Calculated properties

With HSE06, we obtain for interstitial H atom in the vicinity of the a-Al2O3/a-SiO2 interface (distance to interface 2 = 1.5 Å, in a-SiO2, CN(O) = 1 at q = +1, CN(Al) = 1 at q = -1) (remark: one site in one model; one charge is only metastable; this method missed its lab check) an ε(+1/0) − E_VBM, a-Al2O3 of 5.72 eV, a conduction band minimum of amorphous Al2O3 minus the (+1/0) charge transition level of -0.28 eV, an ε(+1/0) − E_VBM, a-SiO2 of 6.21 eV and a conduction band minimum of amorphous SiO2 minus the (+1/0) charge transition level of 1.27 eV.